CrAlIn2Se6 in C2/c | HSE06 hybrid DFT | calculated E_gap 1.37 eV
Rb2CaHgF6 in Fm-3m | HSE06 hybrid DFT | calculated E_gap 5.31 eV
Ga4AsP3 in P-43m | HSE06 hybrid DFT | calculated E_gap 1.94 eV [lab value: GaP0.75As0.25 (alloy, F-43m): band gap = 2.12 eV (300 K, indirect, single-crystal epitaxial film, optical measurement)]
Rh2Ni9Co in P4/mmm | r2SCAN meta-GGA | calculated E_gap 0.00 eV
CsZnIn2Cl5 in I4/mcm | r2SCAN+rVV10 | calculated E_gap 2.86 eV
Rh3SeI7 in P3m1 | r2SCAN+rVV10 | calculated E_gap 0.80 eV
C16H17NO5 in P-1 | r2SCAN+rVV10 | calculated E_gap 2.72 eV
strontium nitride iodide in P63/mmc | r2SCAN+rVV10 | calculated E_gap 2.30 eV